DFT results

baddeleyite-type HfO2, carbon interstitial, net magnetization 0 μB (q = +4), 1 μB (q = +3), metastable geometry for q = +4; r2SCAN (remark: one charge is never the lowest (negative U); other motions may carry the capture; such barriers missed their lab check, and real ones can be far lower); Marcus capture barrier (electron capture at charge +4) 0.11 eV
Si, substitutional carbon impurity neighboring a lattice vacancy, N↑ − N↓ equivalent to 0 μB at q = 0 and 1 μB at q = -1; HSE06 (remark: the spin is unsure; may be a broken-symmetry spin state; other motions may carry the capture; such barriers missed their lab check, and real ones can be far lower); Marcus capture barrier (electron capture at charge 0) 0.38 eV
GaN, substitutional fluorine on the nitrogen site neighboring a gallium-site vacancy, N↑ − N↓ equivalent to 2 μB at q = +1 and 1 μB at q = 0; DD-r2SCAN (remark: the spin is unsure; such barriers missed their lab check, and real ones can be far lower); Marcus capture barrier (electron capture at charge +1) 1.15 eV